reactant complex of the gas-phase oxidative addition Rh(EtCp)(CO) + HCl → RhH(EtCp)Cl(CO), singlet state by PW6B95-D3(BJ)//ωB97X-D3(BJ) (remark: not checked against measurements) -> relative enthalpy ΔH at 298 K (isolated reactants taken as zero) -58.3 kJ/mol